Simulation summary

monoclinic Y6PtSe5(010) surface (space group C2/m, no. 12) (terminated by Se over Se and 2 Y) was studied in r2SCAN meta-GGA, where its isotropic surface stress f (tensile positive) equals 0.0 N/m.
A Si atom occupying a Zr lattice site (SiZr) in ferroelectric orthorhombic zirconium dioxide was studied in r2SCAN with HSE06 band edges (remark: further charges may be stable), where its number of singly occupied orbitals in the +4 charge state equals 0.00, its number of singly occupied orbitals in the +3 charge state equals 1, its number of singly occupied orbitals in the +2 charge state equals 0.00, its number of singly occupied orbitals in the 0 charge state equals 0.00, its number of singly occupied orbitals in the -1 charge state equals 1 and its number of singly occupied orbitals in the -2 charge state equals 0.00.